Computed values

| Crystal | System | Method | Remark | log10[k(250 °C)/s⁻¹] for the adsorbed precursor state reacting |
|---|---|---|---|---|
| amorphous Al₂O₃ surface bearing 7.2 OH groups per nm² | reaction O-H* + Ru(tmm)(CO)3 → O-Ru(CO)3(tmm·H)* (Ru(tmm)(CO)3 = tricarbonyl(trimethylenemethane)ruthenium) at a full inhibitor layer of ethanol (bound by EtOH + OH* → C2H5O* + H2O; 5.4 per nm²), less one molecule per cell,, 1.11 nm² slab cell, gas phase at 10 Pa | transition-state theory on optB88-vdW//r2SCAN+rVV10 | not checked against measurements; one patch of a glass that a learned potential made; the slab has a lower form; with estimated vibrations | -13.8 |
| W(110) (clean surface) | reaction [C5H4N]* + Hf(NMe2)4 → NMe2* + [C5H4N]Hf(NMe2)3* (Hf(NMe2)4 = tetrakis(dimethylamido)hafnium) at a full inhibitor layer of pyridine (bound by pyridine → C5H4N* + ½ H2; 4.7 per nm²), less one molecule per cell,, 1.48 nm² slab cell, gas phase at 10 Pa | transition-state theory on rev-vdW-DF2//r2SCAN+rVV10 | not checked against measurements; from a constrained structure, not a true saddle; the true top may be higher; with estimated vibrations | -5.6 |
| non-crystalline Si₃N₄ with 4.3 surface NH₂ and 4.3 surface NH per square nanometer | reaction [C5H7O2]* + HfCl4 → Cl* + [C5H7O2]HfCl3 at a full inhibitor layer of acetylacetone (enol) (bound by Hacac + NH2* → C5H7O2* + NH3; 3.4 per nm²), 1.16 nm² slab cell, gas phase at 10 Pa | transition-state theory on ωB97M-V//r2SCAN+rVV10 | not checked against measurements; its edge-sharing tetrahedra may be unusually reactive; one patch of a glass that a learned potential made; the slab has a lower form; with estimated vibrations | -16.5 |
| SiOCH model surface of methylated a-SiO₂ (2.8 Si-CH₃/nm², 1.4 OH/nm²) | reaction O-H* + SiH3Cl → O-SiH2Cl* + H2, 1.45 nm² slab cell, gas phase at 10 Pa | transition-state theory on optB88-vdW//r2SCAN+rVV10 | r2SCAN+rVV10 missed its lab check on sticking probabilities; one patch of a glass that a learned potential made; the slab may have a lower form; with estimated vibrations | -3.0 |
| amorphous HfO₂ surface bearing 6.7 OH groups per nm² | reaction O-H* + butanal → O-(butanal·H)*, 1.19 nm² slab cell, gas phase at 10 Pa | transition-state theory on ωB97M-V//r2SCAN+rVV10 | r2SCAN+rVV10 missed its lab check on sticking probabilities; one patch of a glass that a learned potential made; other bonds change too; with estimated vibrations | 2.8 |
| Ru(0001) (clean surface) | reaction Ru(tmm)(CO)3 → Ru(tmm)(CO)3* (between the inhibitors; Ru(tmm)(CO)3 = tricarbonyl(trimethylenemethane)ruthenium) at a full inhibitor layer of (dimethylamino)trimethylsilane (bound by SiMe3(NMe2) → SiC5H14N* + ½ H2; 1.9 per nm²), 1.57 nm² slab cell, gas phase at 10 Pa | transition-state theory on rev-vdW-DF2//r2SCAN+rVV10 | not checked against measurements; from a constrained structure, not a true saddle; the inhibitors move aside, over an unknown barrier; the top may be a constrained point on the way into the layer; with estimated vibrations | 1.2 |
| Cu(111) (clean surface) | reaction SiH3(NiPr2) → C6H16NSi* + H* (by C-H scission; SiH3(NiPr2) = (diisopropylamino)silane) at a full inhibitor layer of butanethiol (bound by BuSH → C4H9S* + ½ H2; 6.1 per nm²), 1.48 nm² slab cell, gas phase at 10 Pa | transition-state theory on rev-vdW-DF2//r2SCAN+rVV10 | not checked against measurements; a surface atom is drawn up, over an unknown barrier; from a constrained structure, not a true saddle; with estimated vibrations | -34.1 |